First-principles data

Bi1 In1 Pd4 Sb2 [No. 44]
functional: HSE06
density of states within about 0.4 eV of the Fermi energy: 0.335 states/eV per atom
ΔH_mix relative to InPd₄Sb₃ (Imm2) and InPd₄Bi₃ (Imm2): 9.624 meV/atom

Ag1 Co14 Rh1 [No. 8]
functional: r²SCAN
atomic volume: 11.4 Å³/atom

B2 Ni1 W2(010) [No. 71], t_film = 9.1 Å
functional: GGA-PBEsol
density of states within about 0.2 eV of the Fermi energy: 0.358 states/eV per atom

Al1 As3 In4 N2(112̄0) [No. 160], t_film = 5.9 Å
functional: BLYP
calculated minimum direct band gap: 0.572 eV